Relaxed structures from a DFT study of interstitial Si in SiC (F-43m); 3C polytype

They can include metastable forms, forms that only their symmetry keeps from distorting, and reference structures, such as a clean host or a free molecule. Many lattices were held, and may come from another functional. Learned potentials proposed many of the starting structures, and made any amorphous part.

A supercell with the defect (108 C and 109 Si atoms, charge +2), relaxed in HSE06:
217
Lattice="0 13.0701 0 -13.0701 0 0 0 0 13.0701" pbc="T T T"
Si -8.717 0.001 0.001
Si -4.355 0.002 0.002
Si -0.001 0.001 0.001
Si -10.893 2.173 0.001
Si -6.533 2.168 0.002
Si -2.174 2.174 0.001
Si -8.721 4.352 0.001
Si -4.353 4.353 0.003
Si -0.002 4.355 0.002
Si -10.897 6.533 0.002
Si -6.532 6.532 0.001
Si -2.168 6.533 0.002
Si -8.72 8.72 0.001
Si -4.352 8.721 0.001
Si -0.001 8.717 0.001
Si -10.892 10.892 0.001
Si -6.533 10.898 0.002
Si -2.173 10.893 0.001
C -11.981 1.089 1.089
C -7.624 1.09 1.09
C -3.265 1.089 1.088
C -9.802 3.266 1.09
C -5.443 3.26 1.084
C -1.088 3.266 1.089
C -11.98 5.446 1.09
C -7.625 5.444 1.085
C -3.26 5.443 1.084
C -9.808 7.628 1.084
C -5.444 7.625 1.085
C -1.09 7.625 1.09
C -11.982 9.804 1.088
C -7.627 9.809 1.084
C -3.266 9.802 1.09
C -9.803 11.982 1.087
C -5.446 11.981 1.09
C -1.089 11.981 1.089
Si -6.537 4.339 2.145
Si -8.734 6.528 2.144
Si -4.339 6.537 2.145
Si -6.529 8.734 2.145
Si -10.893 0.001 2.173
Si -6.533 0.002 2.168
Si -2.174 0.002 2.174
Si -8.722 2.17 2.171
Si -4.354 2.17 2.171
Si -0.001 2.174 2.174
Si -10.895 4.351 2.169
Si -2.17 4.354 2.171
Si -0.002 6.533 2.168
Si -10.896 8.719 2.169
Si -2.17 8.723 2.171
Si -8.719 10.896 2.169
Si -4.351 10.895 2.169
Si -0.001 10.893 2.173
C -5.425 5.425 3.235
C -7.642 7.642 3.238
C -9.803 1.09 3.266
C -5.443 1.084 3.26
C -1.088 1.089 3.265
C -11.978 3.268 3.268
C -7.618 3.276 3.277
C -3.267 3.266 3.267
C -1.084 5.443 3.26
C -9.795 5.454 3.271
C -11.985 7.626 3.261
C -3.276 7.618 3.277
C -9.806 9.806 3.261
C -5.454 9.795 3.271
C -1.09 9.803 3.266
C -11.981 11.981 3.266
C -7.626 11.985 3.261
C -3.268 11.979 3.268
Si -6.53 6.53 4.155
Si -6.537 2.143 4.339
Si -8.754 4.329 4.33
Si -4.347 4.347 4.348
Si -10.916 6.53 4.34
Si -2.144 6.537 4.34
Si -8.734 8.734 4.344
Si -4.33 8.754 4.33
Si -6.529 10.916 4.34
Si -8.721 0.001 4.352
Si -4.353 0.003 4.353
Si -0.002 0.002 4.355
Si -10.895 2.168 4.351
Si -2.17 2.17 4.354
Si -0.003 4.353 4.353
Si -0.001 8.722 4.352
Si -10.895 10.896 4.355
Si -2.168 10.895 4.351
C -11.981 1.09 5.446
C -7.625 1.084 5.444
C -3.259 1.084 5.443
C -5.425 3.233 5.426
C -1.083 3.26 5.443
C -11.982 5.444 5.444
C -3.233 5.425 5.426
C -1.084 7.626 5.444
C -9.835 7.65 5.424
C -11.987 9.81 5.443
C -7.649 9.835 5.424
C -9.81 11.987 5.443
C -5.444 11.983 5.444
C -1.09 11.981 5.446
C -9.795 3.27 5.454
C -7.6 5.478 5.479
C -5.48 7.599 5.48
C -3.27 9.795 5.454
Si -10.898 0.003 6.533
Si -6.532 0.001 6.532
Si -2.167 0.002 6.534
Si -8.735 2.143 6.528
Si -4.338 2.143 6.538
Si -0.002 2.167 6.533
Si -6.528 4.153 6.531
Si -10.916 4.339 6.529
Si -2.144 4.338 6.538
Si -8.93 6.513 6.512
Si -6.526 6.524 6.527
Si -4.155 6.528 6.531
Si -0.001 6.532 6.532
Si -10.917 8.737 6.535
Si -2.143 8.735 6.528
Si -6.516 8.929 6.516
Si -8.737 10.917 6.535
Si -4.34 10.916 6.529
Si -0.002 10.898 6.533
C -9.809 1.083 7.627
C -5.443 1.084 7.625
C -1.089 1.09 7.624
C -7.641 3.236 7.641
C -11.985 3.26 7.626
C -3.275 3.275 7.618
C -9.835 5.423 7.648
C -1.084 5.444 7.625
C -5.478 5.477 7.6
C -11.981 7.625 7.625
C -7.578 7.578 7.578
C -3.237 7.642 7.641
C -9.794 9.794 7.617
C -5.424 9.835 7.649
C -1.083 9.809 7.627
C -11.978 11.978 7.624
C -7.625 11.981 7.625
C -3.26 11.985 7.626
Si -8.72 0.001 8.72
Si -4.352 0.001 8.721
Si -0.001 0.001 8.718
Si -6.528 2.143 8.734
Si -10.896 2.168 8.718
Si -2.17 2.169 8.723
Si -8.733 4.344 8.732
Si -0.001 4.352 8.721
Si -10.916 6.535 8.735
Si -2.143 6.528 8.734
Si -8.744 8.745 8.743
Si -4.344 8.734 8.732
Si -0.001 8.721 8.72
Si -10.893 10.893 8.723
Si -6.535 10.917 8.736
Si -2.168 10.896 8.718
Si -4.329 4.328 8.753
Si -6.511 6.512 8.929
C -11.981 1.088 9.804
C -7.628 1.083 9.808
C -3.266 1.09 9.802
C -9.805 3.261 9.805
C -5.454 3.27 9.795
C -1.09 3.266 9.802
C -11.987 5.443 9.809
C -7.649 5.424 9.834
C -3.27 5.453 9.795
C -9.793 7.617 9.793
C -5.424 7.649 9.834
C -1.083 7.628 9.808
C -11.979 9.802 9.802
C -7.617 9.794 9.793
C -3.261 9.806 9.805
C -9.802 11.979 9.802
C -5.443 11.987 9.809
C -1.087 11.982 9.804
Si -10.892 0.001 10.892
Si -6.533 0.003 10.897
Si -2.173 0.001 10.893
Si -8.719 2.168 10.896
Si -4.351 2.168 10.895
Si -0.001 2.173 10.893
Si -6.529 4.34 10.916
Si -10.895 4.355 10.895
Si -2.168 4.351 10.895
Si -8.736 6.535 10.916
Si -4.34 6.529 10.915
Si -0.002 6.533 10.897
Si -10.893 8.723 10.893
Si -6.535 8.737 10.916
Si -2.168 8.719 10.896
Si -8.723 10.893 10.893
Si -4.355 10.895 10.895
Si -0.001 10.892 10.892
C -9.803 1.088 11.982
C -5.446 1.09 11.981
C -1.089 1.089 11.981
C -11.981 3.266 11.981
C -7.626 3.261 11.985
C -3.268 3.268 11.978
C -9.809 5.443 11.987
C -5.444 5.444 11.982
C -1.09 5.446 11.98
C -11.978 7.624 11.978
C -7.625 7.625 11.981
C -3.261 7.626 11.985
C -9.802 9.802 11.979
C -5.443 9.809 11.987
C -1.088 9.804 11.981
C -11.98 11.98 11.98
C -7.624 11.978 11.978
C -3.266 11.981 11.981
